First-principles data

FeCoSi (Pnma, No. 62) by PBEsol -> shear elastic modulus 116 GPa, Young's modulus 301 GPa
La2AlWN5 (P212121, No. 19) by r2SCAN -> theoretical density 6.74 g/cm^3, formation energy with respect to competing phases 131 meV per atom, crystal binding energy relative to isolated atoms 6.15 eV/atom
Be2AlNbN4 (I-42m, No. 121) by HSE06 -> calculated smallest direct band-gap energy Eg,dir 4.65 eV
MnCo2P (Fm-3m, No. 225) by r2SCAN -> maximum local magnetic moment 3.35 μ_B, saturation magnetization 1.61 T, absolute value of the spin polarization at EF 100 %, E(lowest non-FM order) − E(FM) 242 meV per magnetic atom
LaMgAlTe4 (I-4, No. 82) by r²SCAN+rVV10 -> E_form -1.09 eV/atom
Ti3MoN5 (C2/m) by r2SCAN -> E_form -1.46 eV/atom
ScIrS3 (P-1, No. 2) by r²SCAN+rVV10 -> volume per atom 19.0 Å3/atom
Er2Mn3Si (R-3m) by r2SCAN (remark: 4f moments left out) -> magnetization M 0.00 μ_B/atom
Mg7B (C2/m) by r2SCAN -> E_form 0.05 eV/atom
CeLu2MgN4 (Cmmm, No. 65) by r2SCAN -> magnetization M 0.00 μ_B/atom
ScVMoO7 (R3m, No. 160) by r²SCAN+rVV10 -> theoretical density 3.66 g/cm^3, formation energy with respect to competing phases 82 meV per atom, crystal binding energy relative to isolated atoms 6.17 eV/atom
BaMnGa3 (Pm-3m, No. 221), double counting: fixed, bands: pbesol, kelvin: 600 by PBEsol+DMFT at 600 K with a fixed double counting, paramagnetic -> DMFT spectral gap in the paramagnetic state 0.0 eV, DMFT mass enhancement 1.36, DMFT electronic specific heat coefficient per formula unit 4.9 mJ/(mol K²), maximum persistent local magnetic moment along one axis in the paramagnetic state (DMFT) 0.52 μ_B, highest DMFT-calculated instantaneous local moment along the quantization axis 2.11 μ_B